DFT results

formula & space group & case & functional & remark & result \\
\hline
Al$_5$Mo & R$\bar{3}$c, #167 & chlorine displaced off-center from the molybdenum lattice site & DFT-r2SCAN & not checked against measurements & ΔE$_f$ relative to the most stable Cl site (Al-rich limit set by E$_f$ = 0 for a native defect) 0.00 eV; ΔE$_f$ relative to the most stable Cl site (Mo-rich limit set by E$_f$ = 0 for a native defect) 2.22 eV; formation energy relative to the most stable Cl site, at the midpoint of the chemical potential range 0.58 eV \\
Ni(111) surface carrying 28.9 adsorbed hydrogen atoms per nm², with no termination before adsorption & - & reaction 1/2 H2(g) → H(surface), 0.62 nm² cell & rev-vdW-DF2//r2SCAN+rVV10 & r2SCAN+rVV10 missed its lab check; its electronic state is in doubt & mean differential reaction energy over the range from zero to this coverage -0.31 eV; avg. reaction energy, initial coverage 19.2 nm⁻², final coverage as stated 0.08 eV \\
ferroelectric orthorhombic ZrO$_2$ & - & $\mathrm{S_{O}}$, on the 4a site with 3 Zr + 1 O neighbours at a mean 2.23 Å & DFT-r2SCAN & - & sulfur Bader net charge at a total defect charge of +4 1.16 e; sulfur Bader net charge at a total defect charge of +2 -0.09 e; sulfur Bader net charge at a total defect charge of 0 -1.12 e \\
the reaction AlH3Br* → AlH2Br* + H* on Al-terminated Al3Ta(110) & - & - & harmonic transition-state theory on rev-vdW-DF2 & this method missed its lab check on barriers & decadic logarithm of the forward rate coefficient in s⁻¹ at 200 °C 10.9; decadic logarithm of the forward rate coefficient in s⁻¹ at 300 °C 11.4; decadic logarithm of the forward rate coefficient in s⁻¹ at 400 °C 11.7; log10 of the site-normalized backward rate constant in s⁻¹ at unit coverages, 300 °C 12.5 \\
the Σ59 (7-13)[11-2] symmetric tilt grain boundary in diamond-cubic C & - & - & DFT-r2SCAN & not checked against measurements & Griffith work of fracture to the crystal's plain, relaxed surfaces 5.77 J m-2; ideal brittle fracture energy of the perfect lattice on the GB planes 10.30 J m-2 \\
4H-SiC & - & $\mathrm{Zn_{Si}}$, 4H polytype, charge -1, spin 1/2, on the hexagonal site of Si, about Cs symmetry, nucleus: C with 3 Si at 1.85 to 1.86 Å and 1 Zn at 2.17 Å, with the most spin & PBEsol on HSE06 geometries & a mean over unlike nuclei or directions & carbon-13 contact hyperfine coupling 31.4 MHz; b(¹³C) (where A∥ = a + 2b) 32.5 MHz; Voronoi spin population of the atom 0.348 electrons \\
Ir(EtCp)(chd) adsorbed on Ir(111) precovered with 5.6 NH per nm² & - & 1.61 nm² cell, chd: 1,3-cyclohexadiene & optB88-vdW//rev-vdW-DF2 & the same calculation in rev-vdW-DF2 missed its lab check on clean surfaces; the layer has a lower arrangement that the search missed; the search may have missed a lower arrangement of the layer; it binds differently on the clean surface & adsorption energy relative to that on the clean surface (positive = destabilized) 0.12 eV \\
the gas-phase reaction CoCp(CO)(OH2) → CoCp(CO) + H2O & - & - & PBE0-D3(BJ) & this method missed its lab check; a ground state's spin is unsure & bond dissociation enthalpy at 298 K 25.5 kJ mol⁻¹; entropy of reaction at 298 K and 1 bar 115 J/(mol K) \\
dissociative ionization of gaseous Mo(CO)5(PH3) to Mo(CO)5⁺ + PH3 + 2e⁻ by electron impact & - & - & PBE0-D3(BJ)//ωB97X-D3(BJ) & not checked against measurements & thermochemical onset at 0 K 9.78 eV \\
H interstitial in amorphous In-Ga-Zn-O (In:Ga:Zn = 1:3:6) & - & - & DD-PBE0 + transition-state theory with r2SCAN prefactors & a learned potential made the glass; the activation energy is too high, to judge by measurements & σ$_{Ea}$ of the defect diffusion coefficient over samples, charge +1, 100 to 400 °C 0.11 eV \\
B4 ZnO & - & $\mathrm{Nb_{Zn}}$ & DFT-HSE06 & less sure for a partly filled d or f shell; the host's gap may be too narrow & triple donor level (2+/3+) above E$_v$ 2.20 eV; triple donor level (2+/3+) below E$_c$ 0.34 eV \\
β-Si3N4 & P63/m & C on N's site next to C on Si's site, charge 0, spin 1/2, on the N site with 3 Si at a mean 1.73 Å, about Cs symmetry, nucleus: N with 3 Si at 1.73 to 1.74 Å, 2.93 Å from the atom with the most spin, mean of 2 alike & r2SCAN on HSE06 geometries & in a test radical the isotropic part was over 25% off the all-electron value & ¹⁴N isotropic hyperfine coupling constant 1.92 MHz; axial part b of the ¹⁴N hyperfine interaction (A∥ = a$_{iso}$ + 2b) 0.79 MHz \\
diamond cubic Si & Fd$\bar{3}$m, #227 & $\mathrm{F_{Si}}$, charge +1, F relaxed off the site & DFT-r2SCAN & - & off-centre shift of fluorine relative to the lattice site 0.91 Å \\
wurtzite GaN & P6$_3$mc, #186 & $\mathrm{W_{i}}$, net spin 0 μB at charge +4 and 1 μB at charge +3, in a metastable form at charge +4 & HISS & such values missed their lab check & spectral width of the emission at T = 0 K (e⁻ capture, initial q = +4) 0.37 eV \\
gaseous tetrakis(dimethylamido)molybdenum (Mo(NMe2)4) & - & Mo atom (bonded to 4 N), isolated molecule & RPBE ΔSCF on r2SCAN+rVV10 geometries & its lab check passed, but lacked some of these elements; its calibration, in a metal, may not carry over; less sure for a transition metal in a compound & molybdenum 3d5/2 ionisation energy referred to the vacuum level and calibrated against one measured line 233.32 eV \\
a-InZnO (In:Zn = 1:1) & - & In atom (bonded to 6 O at 2.12 to 2.45 Å), defect-free, quenched sample 1 & HSE06 on r2SCAN geometries & such values missed their lab check, which had only other elements; a learned potential made the glass & ¹¹⁵In quadrupolar coupling constant C_Q 131 MHz \\